DFT results

When an O atom (bonded to 1 In and 2 Ga at 1.83 to 2.06 Å) in amorphous 2:3:1 indium-gallium-zinc oxide (defect-free, quenched sample 3) is calculated with LAK on r2SCAN geometries (remark: such values missed their lab check; a learned potential made the glass), the C_Q(¹⁷O) is 4.92 MHz.
When an O atom (bonded to 1 In and 2 Ga; 3.85 Å from the defect) at an O vacancy holding one H (charge +1; as H on metal; the missing O was bonded to 1 In and 2 Ga; nearest metals Ga at 1.8 Å, Ga at 2.0 Å, In at 2.6 Å, In at 3.3 Å and In at 3.3 Å) in amorphous In-Ga oxide (In:Ga = 2:1) is calculated with r2SCAN meta-GGA (remark: such values missed their lab check; a learned potential made the glass), the C_Q(¹⁷O) is 5.68 MHz and the electric field gradient asymmetry parameter is 0.52.
We ran r2SCAN meta-GGA on an O atom (bonded to 1 Ga and 3 Zn; 3.97 Å from the defect) at an O vacancy (charge 0; the missing O was bonded to 1 Ga and 3 Zn; nearest metals Zn at 1.4 Å, Ga at 1.7 Å, Zn at 1.9 Å, Zn at 2.4 Å and Zn at 3.4 Å) in non-crystalline Ga-Zn oxide of metal composition Ga:Zn = 1:2 (remark: such values missed their lab check; a learned potential made the glass) and found that its C_Q(¹⁷O) is 2.76 MHz and its electric field gradient asymmetry parameter is 0.86.
We ran r2SCAN meta-GGA on an O atom (bonded to 3 Ga; 3.60 Å from the defect) at an O vacancy holding one H (charge +1; as H on metal; the missing O was bonded to 2 Ga and 1 Zn; nearest metals Ga at 1.8 Å, Ga at 2.2 Å, Zn at 2.4 Å, Ga at 2.9 Å and Ga at 3.1 Å) in non-crystalline Ga-Zn oxide of metal composition Ga:Zn = 5:1 (remark: such values missed their lab check; a learned potential made the glass) and found that its C_Q(¹⁷O) is 5.83 MHz and its electric field gradient asymmetry parameter is 0.67.
When an O atom (bonded to 2 Ga and 1 Zn; 2.43 Å from the defect) at interstitial H (charge -1; as H on metal; nearest metals Zn at 1.6 Å, Ga at 1.7 Å, Ga at 3.5 Å, In at 3.5 Å and In at 3.6 Å) in amorphous 1:1:2 indium-gallium-zinc oxide is calculated with HSE06 on r2SCAN geometries (remark: such values missed their lab check; a learned potential made the glass; usually not the lowest form at this charge), the C_Q(¹⁷O) is 5.68 MHz.
We ran HSE06 on r2SCAN geometries on an O atom (bonded to 2 In and 2 Ga; 3.66 Å from the defect) at an O vacancy holding one H (charge +1; as H on metal; the missing O was bonded to 1 In, 1 Ga and 1 Zn; nearest metals Ga at 1.8 Å, In at 2.1 Å, Zn at 2.3 Å, Ga at 3.1 Å and In at 3.7 Å) in amorphous 3:2:1 indium-gallium-zinc oxide (remark: such values missed their lab check; a learned potential made the glass) and found that its C_Q(¹⁷O) is 2.91 MHz.
We ran r2SCAN meta-GGA on an O atom (bonded to 2 Ga and 1 Zn; 2.79 Å from the defect) at interstitial H (charge -1; as H on metal; nearest metals Ga at 1.6 Å, Zn at 2.1 Å, Zn at 2.8 Å, Ga at 2.9 Å and Zn at 3.5 Å) in amorphous Ga-Zn oxide (Ga:Zn = 2:1) (remark: such values missed their lab check; a learned potential made the glass; usually not the lowest form at this charge; includes a lasting rearrangement of the glass) and found that its C_Q(¹⁷O) is 4.77 MHz and its electric field gradient asymmetry parameter is 0.31.
We ran r2SCAN meta-GGA on an O atom (bonded to 1 In and 2 Ga; 3.66 Å from the defect) at interstitial H (charge -1; as a hydroxyl; nearest metals Ga at 2.3 Å, Ga at 2.5 Å, Ga at 2.6 Å, Ga at 2.7 Å and Ga at 2.9 Å) in non-crystalline In-Ga oxide of metal composition In:Ga = 1:5 (remark: such values missed their lab check; a learned potential made the glass; metals trap two of the electrons, and in HSE06 such forms are almost never as stable as charge +1; includes a lasting rearrangement of the glass) and found that its C_Q(¹⁷O) is 5.17 MHz and its electric field gradient asymmetry parameter is 0.57.
We ran HSE06 on r2SCAN geometries on an O atom (bonded to 2 In and 1 Zn; 3.56 Å from the defect) at interstitial H (charge +1; as a hydroxyl; nearest metals In at 2.5 Å, In at 2.6 Å, Zn at 2.7 Å, In at 2.8 Å and Zn at 2.9 Å) in non-crystalline In-Zn oxide of metal composition In:Zn = 2:1 (remark: such values missed their lab check; a learned potential made the glass) and found that its C_Q(¹⁷O) is 3.87 MHz.
We ran LAK on r2SCAN geometries on an O atom (bonded to 2 In, 1 Ga and 1 Zn; 3.37 Å from the defect) at an O vacancy holding one H (charge -1; as H on metal; the missing O was bonded to 2 Ga and 1 Zn; nearest metals Ga at 1.5 Å, Ga at 1.5 Å, Zn at 2.1 Å, Zn at 3.5 Å and Zn at 3.6 Å) in amorphous In-Ga-Zn oxide (In:Ga:Zn = 1:4:1) (remark: such values missed their lab check; a learned potential made the glass; metals trap two of the electrons, and in HSE06 such forms are almost never as stable as charge +1) and found that its C_Q(¹⁷O) is 2.95 MHz.
We ran HSE06 on r2SCAN geometries on an O atom (bonded to 2 Ga and 1 Zn; 1.99 Å from the defect) at an O vacancy (charge +2; the missing O was bonded to 2 Ga and 1 Zn; nearest metals Zn at 2.1 Å, Ga at 2.1 Å, Ga at 2.5 Å, Ga at 3.1 Å and Ga at 3.7 Å) in non-crystalline Ga-Zn oxide of metal composition Ga:Zn = 1:1 (remark: such values missed their lab check; a learned potential made the glass; includes a lasting rearrangement of the glass) and found that its C_Q(¹⁷O) is -3.66 MHz.
When an O atom (bonded to 2 In, 1 Ga and 1 Zn at 1.89 to 2.25 Å) in amorphous 2:1:3 indium-gallium-zinc oxide (defect-free, quenched sample 4) is calculated with r2SCAN with semicore states (remark: such values missed their lab check; a learned potential made the glass), the C_Q(¹⁷O) is -4.10 MHz.